Task: estimate the GGA-PBE result for YScSi2O7 (C2, #5) ((001) biaxial strain, ε = -1.5%).
Answer: longest center-to-vertex distance in the Sc coordination polyhedron 2.168 Å and εzz (z normal to the (001) plane) 1.568 %